## ordered ZrS1.25Se0.75 [Pm]
PBE+D3(BJ) results
mean bond length between the Zr site and its 6 nearest neighbours: 2.627 Å

## Sr2HfZrO6 [C2/m]
DFT (r2SCAN) results
mean bond length between the Zr site and its 6 nearest neighbours: 2.097 Å

## ZrSi5C2Ge4 [Pm]
DFT (PBEsol) results
mean bond length between the Zr site and its 6 nearest neighbours: 2.828 Å

## ordered Zr0.5Ti0.5I4 [P2]
PBE+D3(BJ) results
mean bond length between the Zr site and its 6 nearest neighbours: 2.864 Å

## ZrSSe [P2/m]
PBE+D3(BJ) results
mean bond length between the Zr site and its 6 nearest neighbours: 2.621 Å

## Zr2TiN3 [P2/m]
DFT (PBE) results
mean bond length between the Zr site and its 6 nearest neighbours: 2.263 Å